Task: estimate the r2SCAN meta-GGA result for Ta₂VC₂ (space group R3̄m, #166).
Answer: density of states at the Fermi energy including spin-orbit interaction 0.33 per eV per atom and spin-orbit-corrected cohesive energy E_coh 7.60 eV atom⁻¹

Q: What does r2SCAN meta-GGA give for TaNb₁₄Mo (space group P4/mmm, #123)?
A: The density of states at the Fermi energy including spin-orbit interaction is 1.32 per eV per atom.

Q: What does r2SCAN meta-GGA give for Ni10Sn5P3 (space group P-1)?
A: The density of states at the Fermi energy including spin-orbit interaction is 0.39 per eV per atom.

Task: estimate the r2SCAN meta-GGA result for Tl2CdRuO6 (space group R3).
Answer: density of states at the Fermi energy including spin-orbit interaction 0.09 per eV per atom

Task: estimate the r2SCAN meta-GGA result for Ba₂ZrTaS₆ (space group P2₁/c, #14).
Answer: density of states at the Fermi energy including spin-orbit interaction 0.22 per eV per atom

Q: What does r2SCAN meta-GGA give for LaPt3B (space group Imma)?
A: The density of states at the Fermi energy including spin-orbit interaction is 0.55 per eV per atom and the spin-orbit-corrected cohesive energy E_coh is 5.99 eV atom⁻¹.

Q: What does r2SCAN meta-GGA give for LaAuGe₃ (space group I4mm, #107)?
A: The density of states at the Fermi energy including spin-orbit interaction is 0.40 per eV per atom.

Q: What does r2SCAN meta-GGA give for La₅Au₂Ge₂ (space group Cmce, #64)?
A: The density of states at the Fermi energy including spin-orbit interaction is 0.77 per eV per atom.

Q: What does r2SCAN+rVV10 give for BaMgSnSb2 (space group Cmc21)?
A: The density of states at the Fermi energy including spin-orbit interaction is 0.08 per eV per atom.

Q: What does r2SCAN meta-GGA give for LaYSbO₂ (space group I4mm, #107)?
A: The density of states at the Fermi energy including spin-orbit interaction is 0.15 per eV per atom.

Task: estimate the r2SCAN meta-GGA result for Rh₂Pd₃Pt₂ (space group C2/m, #12).
Answer: density of states at the Fermi energy including spin-orbit interaction 1.08 per eV per atom

Q: What does r2SCAN meta-GGA give for Ta₅Cu (space group Cmmm, #65)?
A: The density of states at the Fermi energy including spin-orbit interaction is 1.04 per eV per atom and the spin-orbit-corrected cohesive energy E_coh is 6.81 eV atom⁻¹.

Q: What does r2SCAN meta-GGA give for TiIrZn (space group P3̄m1, #164)?
A: The density of states at the Fermi energy including spin-orbit interaction is 0.21 per eV per atom and the spin-orbit-corrected cohesive energy E_coh is 4.87 eV atom⁻¹.

Task: estimate the r2SCAN meta-GGA result for Li₃Au (space group Fm3̄m, #225).
Answer: density of states at the Fermi energy including spin-orbit interaction 0.31 per eV per atom

Q: What does r2SCAN meta-GGA give for Ti₃TaN (space group Pm3̄m, #221)?
A: The density of states at the Fermi energy including spin-orbit interaction is 0.52 per eV per atom and the spin-orbit-corrected cohesive energy E_coh is 6.05 eV atom⁻¹.

Q: What does r2SCAN meta-GGA give for Mn₃Pt₅ (space group Cmmm, #65)?
A: The density of states at the Fermi energy including spin-orbit interaction is 0.44 per eV per atom and the spin-orbit-corrected cohesive energy E_coh is 5.05 eV atom⁻¹.

Task: estimate the r2SCAN meta-GGA result for Fe₂PdPt₉ (space group P4/mmm, #123).
Answer: density of states at the Fermi energy including spin-orbit interaction 0.75 per eV per atom

Task: estimate the r2SCAN meta-GGA result for Cu₂Au₄Zn₃ (space group C2/m, #12).
Answer: density of states at the Fermi energy including spin-orbit interaction 0.27 per eV per atom

Task: estimate the r2SCAN meta-GGA result for Ti₂Pt₄Zn₃ (space group C2/m, #12).
Answer: density of states at the Fermi energy including spin-orbit interaction 0.40 per eV per atom and spin-orbit-corrected cohesive energy E_coh 4.58 eV atom⁻¹

Task: estimate the r2SCAN meta-GGA result for Ba₃Pt₈In (space group R3m, #160).
Answer: density of states at the Fermi energy including spin-orbit interaction 0.30 per eV per atom

Task: estimate the r2SCAN meta-GGA result for AgRhIrO₆ (space group P3̄1c, #163).
Answer: density of states at the Fermi energy including spin-orbit interaction 0.59 per eV per atom

Q: What does r2SCAN+rVV10 give for MgBi₂ (space group Cmcm, #63)?
A: The density of states at the Fermi energy including spin-orbit interaction is 0.44 per eV per atom.

Q: What does r2SCAN meta-GGA give for Na₄NpTa₃N₈ (space group R3̄m, #166)?
A: The density of states at the Fermi energy including spin-orbit interaction is 0.19 per eV per atom.

Q: What does r2SCAN meta-GGA give for Cs5Np2F12 (space group C2/m)?
A: The density of states at the Fermi energy including spin-orbit interaction is 0.48 per eV per atom.

Q: What does r2SCAN meta-GGA give for Ta₅Mo₄Co (space group P4/mmm, #123)?
A: The density of states at the Fermi energy including spin-orbit interaction is 0.65 per eV per atom.

Q: What does r2SCAN meta-GGA give for Ca₄TlPb₃ (space group P4/mmm, #123)?
A: The density of states at the Fermi energy including spin-orbit interaction is 0.40 per eV per atom.

Task: estimate the r2SCAN meta-GGA result for SrMg4Ir (space group Pmma).
Answer: density of states at the Fermi energy including spin-orbit interaction 0.48 per eV per atom

Task: estimate the r2SCAN meta-GGA result for Ca₂CoRhSn₄ (space group Amm2, #38).
Answer: density of states at the Fermi energy including spin-orbit interaction 0.42 per eV per atom

Q: What does r2SCAN meta-GGA give for W₂Rh₉Cu (space group P4/mmm, #123)?
A: The density of states at the Fermi energy including spin-orbit interaction is 0.62 per eV per atom and the spin-orbit-corrected cohesive energy E_coh is 5.71 eV atom⁻¹.

Q: What does r2SCAN meta-GGA give for ThFe₄Al₈ (space group I4/mmm, #139)?
A: The density of states at the Fermi energy including spin-orbit interaction is 0.50 per eV per atom.

Q: What does r2SCAN+rVV10 give for La₈Bi₄AsTe₃ (space group R3̄m, #166)?
A: The density of states at the Fermi energy including spin-orbit interaction is 0.44 per eV per atom.

Task: estimate the r2SCAN meta-GGA result for BaRhSn (space group P4/nmm, #129).
Answer: density of states at the Fermi energy including spin-orbit interaction 0.85 per eV per atom